ordered Ta2.5Nb0.5Si [P-4m2]; AM05; mean atomic volume 16.2 Å^3/atom
MgHfPd2 [Fm-3m], (111) in-plane biaxial strain of +3%; PBEsol+DMFT; calculated E_gap 0.00 eV
RbGaC2O6 [R-3], lattice fixed to that of RbAlC2O6; r²SCAN; ε_s 6.4
SrCa3Ag6In2 [R3m]; HSE; formation energy from the elements -0.31 eV/atom